First-principles data

r2SCAN meta-GGA predicts that TbBO₃ (R3̄c) has a formation energy per atom of -3.3 eV/atom. r2SCAN meta-GGA predicts that NaCrSnO4 (Pm) has a formation energy per atom of -2.0 eV/atom. r2SCAN+rVV10 gives RbPt₂Sb₂ (I4/mmm) a formation energy per atom of -0.4 eV/atom. r2SCAN meta-GGA predicts that NbPtBe (Pnma) has a formation energy per atom of -0.7 eV/atom. r2SCAN meta-GGA predicts that Li2AgAsSe4 (Pmn21) has a formation energy per atom of -0.6 eV/atom. r2SCAN meta-GGA predicts that Li₂BeP₂ (P4̄2₁m) has a formation energy per atom of -0.6 eV/atom. r2SCAN meta-GGA gives NaSrZrSbO₆ (F4̄3m) a formation energy per atom of -2.7 eV/atom. r2SCAN+rVV10 predicts that Tl₂Hg₃Se₃S (P1̄) has a formation energy per atom of -0.3 eV/atom. r2SCAN+rVV10 predicts that Mn₂Ni₃P₃ (I4/mmm) has a formation energy per atom of -0.6 eV/atom. r2SCAN meta-GGA predicts that Rh₁₂Te₅ (I4/m) has a formation energy per atom of -0.1 eV/atom. r2SCAN meta-GGA gives Li₃Ti₂O₅ (C2/m) (no spin) a formation energy per atom of -2.9 eV/atom. r2SCAN+U predicts that CaNiO₃ (R3̄) has a formation energy per atom of -1.7 eV/atom.